LDA gives Ti2TaCu3 (P2/m, no. 10) a DOS within ~0.2 eV of E_F of 1.039 states/eV per atom.

PBEsol predicts that Pt6CuSb (Fm-3m, no. 225) has a longitudinal wave speed c_L in a polycrystal of 4.191 km s⁻¹, a transverse elastic wave velocity in the polycrystal of 1.859 km s⁻¹ and a θ_D^el of 251.8 K.

HSE06+D3(BJ) gives N2IBrCl2 (P-1, no. 2) a volume per atom of 29.5 Å^3/atom.

rev-vdW-DF2 predicts that L12 TaIr3 (Pm-3m, no. 221) (P = 8 GPa) (remark: without LO-TO splitting) has an ω_max(Γ) of 187 cm^-1.

PBEsol gives sodium metagallate (NaGaO2) (I-42d, no. 122) (remark: without LO-TO splitting) an ω_max(Γ) of 712 cm^-1.

PET-OMat-S (machine-learned potential) gives VFeF6 (R-3, no. 148) (remark: without LO-TO splitting) an ω_max(Γ) of 602 cm^-1.

r2SCAN+D3(BJ) predicts that ordered Al0.5Ga0.5N (Cmmm, no. 65) has an alloy formation enthalpy from the P42/mnm parent compounds GaN and AlN of 7.131 meV/atom.

r2SCAN predicts that TaVMoRu (P4mm, no. 99) ((100) biaxial strain, ε = +1%) has a unit-cell edge length c of 6.289 Å, a ρ of 11.67 g/cm3, an average nearest-neighbour interatomic distance of 2.674 Å, a shortest V nearest-neighbour distance of 2.635 Å, a maximum distance from V to its first-shell neighbors of 2.708 Å and an out-of-plane strain ε_⊥ for the (100) orientation of -0.622 %.

optPBE-vdW predicts that Zn2SnPbSb4 (I-4, no. 82) (P = 3 GPa) has a calculated VBM–CBM gap of 0.00 eV.

r2SCAN+rVV10 predicts that Zr4S5Se3 (Pm) (remark: without LO-TO splitting) has an ω_max(Γ) of 333 cm^-1.

r2SCAN predicts that LaY2Al9 (R-3m, no. 166) has a unit cell dimension a of 5.613 Å, a unit-cell edge length c of 26.33 Å, a ρ of 3.881 g/cm3 and an average nearest-neighbour interatomic distance of 2.838 Å.

SOGGA predicts that WTi3CN (Amm2) has a heat of formation of -0.89 eV atom⁻¹.

r2SCAN predicts that Mg4ZnS4Te (Imm2, no. 44) has a volume per atom of 23.9 Å^3/atom.

PBEsol gives HfZr2Cu (P4/mmm, no. 123) a single-crystal elastic constant C13 of 96.81 GPa, a single-crystal elastic constant C33 of 154.2 GPa, a single-crystal elastic constant C44 of 66.14 GPa, a ħω_p (directional average) of 3.638 eV, a free-carrier plasma energy in the ab plane of 3.847 eV and an ab-plane ρ × λ of 13.74 10⁻¹⁶ Ω m².

PBEsol predicts that CsCl-type titanium monoaluminide has a volume per atom of 15.7 Å^3/atom.

r2SCAN predicts that Nb4V2CuAu3 (Amm2, no. 38) has a volume per atom of 16.3 Å^3/atom.